Calculated properties

| Formula | Space group | Case | Method | Remark | Result |
|---|---|---|---|---|---|
| bare GaN(10-10) | - | C atom (bonded to 3 H and Pt; C-Pt 2.04 Å; one of 2 alike) of intact adsorbed Pt(MeCp)Me3, coverage 1.01 per nm² | PBEsol ΔSCF on r²SCAN+rVV10 geometries | its lab check passed, but had no case like this; partly dissociated, with a bond stretched by over 18%; at best metastable, as a reacted form is lower | core-level C 1s binding energy (from the vacuum level of the adsorbate-free surface, calibrated to one measured line) 288.99 eV |
| a single Zn adatom at a B step (with a triangular microfacet) of Ru(0001) | - | - | RPBE | the same calculation in r2SCAN+rVV10 missed its lab check on barriers | hopping barrier on the upper terrace 0.080 eV; hopping barrier along the step's foot 0.312 eV; barrier for descending the step by a hop, from its upper edge 0.321 eV; Ehrlich-Schwoebel barrier by a hop (descent saddle less terrace saddle) 0.325 eV |
| wurtzite GaN with Li on 8.33% of the cation sites and Si on 16.7% of the cation sites | - | stress-free, one quasi-random Ga36Si8Li4N48 cell, uniform polarization reversal through the layered hexagonal structure | PBEsol | the same calculation in r2SCAN+rVV10 missed its lab check; real films switch at far lower fields | intrinsic coercive field from the path's steepest slope (forward) 45.1 MV/cm; intrinsic coercive field from the path's steepest slope (backward) 44.5 MV/cm |
| rutile germania | - | Cr_Ge, total magnetization (μB): 2 for q = 0, 3 for q = -1 | DD-r²SCAN | such values missed their lab check | vertical emission energy if radiative (electron capture at charge 0) 2.34 eV; vertical photoionization energy (electron release from charge -1) 4.17 eV; vertical emission energy if radiative (hole capture at charge -1) 0.83 eV; vertical photoionization energy (hole release from charge 0) 2.66 eV |
| the reaction [RhCl(PF3)2]2(g) → 2 Rh(s) + 4 PF3(g) + Cl2(g) | - | - | optB88-vdW//rev-vdW-DF2 | this method missed its lab check, putting depositions too far uphill | reaction free energy with each gas at 1 bar (300 °C) -0.03 eV |
| SrTiO3 | Pm-3m | (110) surface, cubic perovskite structure, 16.6 Å slab, with a stepped cut in a cell of 5.52 × 7.81 Å, for the outermost O atom | r2SCAN | in r2SCAN the structure is unstable, or nearly so, even before it's strained; may depend on the slab's thickness | Bader charge -1.19 e; shortest O-Ti distance 1.749 Å |
| reaction Si(OH)₂(CH₃)₂ + H₂O → CH₄ + Si(OH)₃(CH₃) in aqueous solution | - | un-ionized molecules at 1 M in pure water, without explicit solvation | DLPNO-CCSD(T)/CBS//B3LYP-D4 plus ωB97M-V/SMD solvation | checked against only a few measurements | Gibbs energy of reaction at 25 °C -105.1 kJ/mol |
| amorphous oxide with a metal composition of In:Ga:Zn = 1:2:1 | - | O atom (bonded to 1 Ga and 2 Zn; 3.39 Å from the defect) at an O vacancy (charge +2; the missing O was bonded to 1 In and 2 Ga; nearest metals Ga at 2.0 Å, In at 2.4 Å, Ga at 3.0 Å, Ga at 3.1 Å and Ga at 3.2 Å) | r2SCAN | such values missed their lab check; a learned potential made the glass; the sign means little, as η is near 1 | quadrupole coupling C_Q of ¹⁷O 4.92 MHz; field-gradient asymmetry η 0.97 |